First-principles data

Measurements on EuTe (Fm-3m) find a density of 6.48 g/cm³. Within r2SCAN+rVV10, rock-salt europium monotelluride is found to have a density of 6.74 g/cm³, a cohesive energy of 4.42 eV/atom and a states at Fermi level of 0.20 per eV per atom.